WMoSe3Te (space group P3m1) ([1-100] axis strained uniaxially by -1.5%) was studied in SevenNet-l3i5+D3(BJ) (machine-learned potential), where its volume per atom equals 21.0 Å3/atom. Within LDA, In3GaSe2S2 (space group P3m1) (+1.5% biaxial strain in the (0001) plane) (remark: doubtful: the gap is so narrow that the bands may be inverted) is found to have a directionally averaged hole effective mass (harmonic mean) of 0.273 m₀. LuAgOS (space group I-4m2) was studied in GGA-PBE, where its E_form equals -1.46 eV per atom. An atomically thin sheet of chromium germanium telluride (biaxially strained in plane by -1.2%) was studied in r²SCAN, where its IP equals 4.90 eV. W3MoS8 (space group Imm2) (-1% uniaxial strain along [100]) was studied in GFN1-xTB (tight binding), where its volume per atom equals 17.0 Å3/atom. TlCr2CoO6 (space group C2/m) was studied in PBE+U, where its a-axis length equals 5.059 Å, its b lattice parameter equals 8.823 Å, its c-axis length equals 5.824 Å and its angle between the a and c axes of the conventional cell equals 108.6 °. Within HSE03, alpha-InI3O9 is found to have a computed VBM–CBM gap of 4.28 eV. BiNbTe4 (space group Imma) ((010) plane strained biaxially by +1%) was studied in GGA-PBEsol, where its strain energy equals 0.803 meV/atom and its mean in-plane normal stress in the tension-positive convention equals 0.419 GPa.